compound  system  theory  remark  result
aq. reaction forming Zr(OH)3(NH2) plus Zr(OH)4 from NH3 plus Zr(OH)3(OZr(OH)3)  in pure water, 1 M undissociated molecules, continuum solvation only  LC-ωPBE-D3(BJ)/SMD//B3LYP-D4  checked against only a few measurements  Gibbs energy of reaction at 25 °C 68.4 kJ/mol
InGaZnO4 (amorphous, low density, 5.53 g/cm³)  O atom (bonded to 1 Ga and 2 Zn; 3.59 Å from the defect) at an O vacancy holding one H (charge -1; as H on metal; the missing O was bonded to 2 In and 1 Zn; nearest metals In at 2.0 Å, In at 2.1 Å, Zn at 2.7 Å, Zn at 3.5 Å and In at 3.6 Å)  DFT-r2SCAN  such values missed their lab check; a learned potential made the glass; it may ionize in a larger cell; metals trap two of the electrons, and in HSE06 such forms are almost never as stable as charge +1  quadrupole coupling C_Q of ¹⁷O 5.28 MHz; field-gradient asymmetry η 0.52
the aqueous oxidation of the Si-H bond of Si(SiH3)F2-H (a cluster model of silicon) by H2O2  3 further explicit waters, etchant at 1 mol/L, multistep oxidation  ωB97M-V/C-PCM//B3LYP-D4  this method missed its lab check; the change with temperature is unreliable; probably too high, as this functional overestimates saddles with a long O-O bond  log10 of the Eyring rate per bond in s⁻¹ (80 °C, 1 mol/L of etchant) -4.1
otherwise clean GaN(10-10)  reaction NH2* → NH* + H* (decomposition of an adsorbed fragment; the group's H moves to a surface N atom that is three or more bonds from its site, and its N atom bonds to a surface Ga atom that is two bonds from its site) at two bonded surface atoms (Ga-NH2 and N-H), 1.32 nm² cell  r²SCAN+rVV10  this method missed its lab check on barriers  activation barrier (from an intermediate) 1.52 eV; reverse barrier 1.13 eV
the transition state of the gas-phase ligand exchange Ir(acac)(CO)2 + Al(C2H5)3 → Ir(C2H5)(CO)2 + Al(C2H5)2(acac)  singlet path; acac: acetylacetonate  ωB97X-D3(BJ)  -  Al-O distance (forming bond) 1.88 Å; Al-O Mayer bond order (forming bond) 0.50
one adsorbed Ni atom at an A-type step (square, {100}-like step face) on Ni(111)  -  r²SCAN+rVV10  this method missed its lab check on metal adatoms  adsorption energy at the step's foot, from the free atom (negative if bound) -4.570 eV
fcc Cu(110) with one adsorbed Cu atom per cell  slab cell with in-plane area A = 108 Å^2  DFT-r2SCAN  not checked against measurements  fraction of reflected electrons that keep their in-plane wavevector 0.85; fraction of electrons reflected into another band 0.00
(110) surface of molybdenum with a 2×1 superstructure of oxygen in threefold hollows at half-monolayer coverage  C atom (in C4H9S; bonded to 3 H and C) of reacted BuSH (split into C4H9S (on Mo) and H (on Mo)), adsorption density 0.89 nm⁻²  r²SCAN ΔSCF on r²SCAN+rVV10 geometries  its lab check passed, but had no case like this; other products may be lower; the hole is probably overscreened in this small cell  core-level C 1s binding energy (from the Fermi level, calibrated to one measured line) 284.69 eV
the gas-phase reaction MoCl5 + cyclo[CH2SiH2CH2SiH2] → Mo(CH2SiH2CH2SiH2Cl)Cl4  second reactant: a molecular model of a carbosilane ring of two Si; surface modeled: a low-k organosilicate  transition-state theory with Eckart tunneling on ωB97M-V//ωB97X-D3(BJ) (ωB97X-V for some structures)  not checked against measurements  log10 of the rate constant in cm³ molecule⁻¹ s⁻¹ (100 °C, high-pressure limit) -26.5; log10 of the rate constant in cm³ molecule⁻¹ s⁻¹ (200 °C, high-pressure limit) -24.1; log10 of the rate constant in cm³ molecule⁻¹ s⁻¹ (300 °C, high-pressure limit) -22.6; log10 of the rate constant in cm³ molecule⁻¹ s⁻¹ (400 °C, high-pressure limit) -21.4
rupture of the silicon–oxygen bond of the low-k organosilicate model compound Si(CH3)(OH)2-OH by HF in an aqueous medium  3 added explicit waters, c(etchant) = 1 mol/L, associative path instead of the lowest path located  ωB97M-V/C-PCM//B3LYP-D4  this method missed its lab check  Gibbs energy barrier at 25 °C (largest rise from the reactants or any minimum reached first) 85.5 kJ/mol
Si(100)-2×1 surface saturated with H–Si–Si–OH dimers, all oriented the same way within a row  F atom (in CHF2; bonded to C; one of 2 alike) of reacted CF2 (turned into CHF2 (with H from the slab, on O)), adsorption density 0.85 nm⁻²  HSE06 ΔSCF on r²SCAN+rVV10 geometries  not checked against measurements; other products may be lower  core-level F 1s binding-energy shift (relative to F bonded to C in gaseous CF2) -4.07 eV
Ti_Se defect in a free-standing 1T-PtSe2 monolayer  -  r²SCAN+rVV10  depends on the cell's size; the same atoms are lower as another defect; a lower bound, as the guest's own compounds aren't counted; not checked against measurements  formation energy when neutral (Pt-rich, with Ti from hcp Ti) 0.15 eV; formation energy when neutral (Se-rich, with Ti from hcp Ti) 0.68 eV